Computed values

| formula | space group | case | functional | remark | theoretical band gap [eV] |
|---|---|---|---|---|---|
| CuCNSe | P63mc | - | PBEsol | - | 1.80 |
| MgZrAuZn | F-43m | using the MgZrAuAg cell parameters | WC | - | 0.00 |
| Y3SbTe2 | P-3m1 | using the In3SbTe2 cell parameters | LDA | - | 0.00 |
| Cs3RbAg2Bi2 | Pm | - | r2SCAN | - | 1.12 |
| YHf2TaO8 | I-4m2 | - | PBEsol | - | 3.19 |
| BaMgTe2 | P4/mmm | - | HSE06 | - | 0.41 |
| CuAu-ordered GaAlN2 | - | under 16 GPa | HSE06@PBE | - | 4.63 |
| Ti3In | I4/mmm | [001] axis strained uniaxially by -1% | HSE06 | - | 0.00 |
| zirconium ditelluride (ZrTe2) | R-3m | - | TM | - | 0.00 |
| AlB4N5 | R3m | - | LDA | - | 2.83 |
| Co4As4SeS3 | R3 | - | HSE06 | - | 1.67 |
| Nb3VAu3 | P-6m2 | - | WC | not the ground state | 0.00 |